Formula & Space group & Case & Functional & Remark & Surface formation energy [J/m^2] \\
\hline
MgPb$_{3}$S$_{2}$Se$_{2}$(11$\bar{2}$0) surface & R3m & 10.3 Å slab & GGA-PBEsol & - & 0.5 \\
Ge$_{5}$S$_{2}$SeTe$_{2}$(0 1 0) surface & Cm & 5.9 Å slab & GGA-PBEsol & - & 0.4 \\
Ni$_{2}$CuIn$_{2}$(10$\bar{1}$0) surface & P$\bar{3}$m1 & 7.1 Å slab & GGA-PBEsol & - & 1.7 \\
LiO(11$\bar{2}$0) surface & P$\bar{6}$m2 & 4.7 Å slab & GGA-PBEsol & - & 1.0 \\
PbN3Br & Pnma & (010) surface, 4.2 Å film & r2SCAN+rVV10 & - & 0.2 \\
HfTa$_{4}$Si$_{3}$(1 0 1) surface & I4/mcm & 6.8 Å slab & r2SCAN meta-GGA & - & 2.1 \\
AuAsTe(0 1 0) surface & Cm & 10.0 Å slab & HSE06 hybrid DFT & doubtful: it includes the strain energy of another functional's geometry & 0.7 \\
Au$_{3}$In$_{2}$Sn(0 1 0) surface & P2$_{1}$/m & 5.8 Å slab & r2SCAN meta-GGA & doubtful: it includes the strain energy of another functional's geometry & 0.6 \\
ZrTa$_{2}$WC$_{4}$(1 0 0) surface & I$\bar{4}$m2 & 4.5 Å slab & GGA-PBEsol & - & 1.7 \\
Li$_{2}$CaI$_{4}$(1 1 0) surface & C2/m & 13.0 Å slab & r2SCAN meta-GGA & - & 0.2 \\
VO$_{2}$(1 1 0) surface & Cmcm & 9.3 Å slab & HSE06 hybrid DFT & doubtful: it includes the strain energy of another functional's geometry & 1.2 \\
SrOsO$_{3}$(0 0 1) surface & C2/m & 8.2 Å slab & MACE-MPA-0 (machine-learned potential) & - & 1.1 \\
MgCuP(1 1 0) surface & F$\bar{4}$3m & 4.1 Å slab & GGA-PBEsol & - & 0.8 \\
Lu$_{2}$ZrO$_{5}$(0 1 0) surface & Cmcm & 10.9 Å slab & PET-OMat-S (machine-learned potential) & - & 1.2 \\
Hf$_{2}$TiMoN$_{2}$(0 1 0) surface & Amm2 & 3.7 Å slab & TM & doubtful: it includes the strain energy of another functional's geometry & 3.0 \\
TaRh(0 0 1) surface & P4/nmm & 17.9 Å slab & r2SCAN meta-GGA & - & 3.0 \\
Hg$_{3}$Se$_{2}$Te(0 1 0) surface & Cc & 13.3 Å slab & GGA-PBEsol & - & 0.2 \\
Ni$_{2}$CuAl$_{4}$(11$\bar{2}$0) surface & R3m & 4.1 Å slab & EAM (force field) & - & 1.4 \\
CaLaPdAu & F-43m & (110) surface, 10.2 Å film & GGA-PBEsol & - & 0.8 \\
Ti$_{4}$NiGaN$_{2}$(11$\bar{2}$0) surface & P$\bar{6}$m2 & 7.4 Å slab & BEEF-vdW & doubtful: it includes the strain energy of another functional's geometry & 2.0 \\
TiTa$_{2}$W$_{4}$(0 0 1) surface & C2/m & 21.3 Å slab & r2SCAN meta-GGA & - & 3.6 \\
Ca5Mg4Y & P4/mmm & (110) surface, 8.2 Å film & HSEsol & doubtful: it includes the strain energy of another functional's geometry & 0.6 \\
Cd5S2Se2Te & Cm & (010) surface, 6.4 Å film & HSE06 hybrid DFT & - & 0.3 \\
YBiO4 & P2/c & (001) surface, 5.4 Å film & DFT-LDA & doubtful: it includes the strain energy of another functional's geometry & 1.4 \\